Within r²SCAN-D4//ωB97X-D3(BJ), the gas-phase dissociative electron attachment e⁻ + CHCl=CHCl → CHClCH + Cl⁻ (parent molecule: (Z)-1,2-dichloroethylene) (remark: not checked against measurements) is found to have a thermochemical threshold energy at 0 K of 0.33 eV.

the gas-phase dissociative electron attachment e⁻ + ZnH(iPr) → ZnH⁻ + iPr was studied in PBE0-D3(BJ)//ωB97X-D3(BJ) (remark: not checked against measurements), where its thermochemical threshold energy at 0 K equals 1.72 eV.